Simulation summary

crystal & symmetry & method & remark & mean electron mass [m_e] \\
\hline
Ca2SrWO6 & C2/m & r²SCAN & - & 1.14 \\
AgBiSe & Pnma & HSE06 & doubtful: the gap is so narrow that the bands may be inverted & 0.05 \\
AlVO4 & P2/c & r²SCAN & - & 2.11 \\
HgMg$_{3}$Se$_{4}$ & P$\bar{4}$3m & PBEsol & - & 0.13 \\
As$_{3}$Cs$_{4}$PSi$_{2}$ & Cm & r2SCAN+D4 & - & 0.60 \\
AuBrO$_{2}$Sr$_{2}$ & R$\bar{3}$m & r²SCAN & - & 0.62 \\
GaAuO3 & Cmmm & r²SCAN & doubtful & 1.74 \\
Sn3PbS3Se & Cm & r²SCAN & doubtful: the gap is so narrow that the bands may be inverted & 0.24 \\
AlC$_{3}$Ge$_{3}$N & Pm & HISS & - & 0.40 \\
HgNa$_{2}$S$_{4}$Si & I$\bar{4}$2m & r²SCAN & - & 0.26 \\
H$_{5}$InRb$_{2}$ & I4mm & r²SCAN & - & 0.71 \\
Ba$_{4}$SSe$_{3}$ & R$\bar{3}$m & PBEsol & - & 0.40 \\
S$_{2}$SnSr & R$\bar{3}$m & LDA & - & 0.25 \\
BaSrAgAuO4 & P-1 & AM05 & - & 0.43 \\
Cl$_{4}$S$_{3}$Sc$_{4}$Se & Fmm2 & r2SCAN+rVV10 & doubtful & 2.80 \\
Ag$_{2}$S$_{2}$SiTe & Imm2 & HSE06 & doubtful & 0.19 \\